Calculated properties

zinc-blende strontium monoxide by r2SCAN+SOC → total energy with respect to the NaCl-type structure 210.4 meV/atom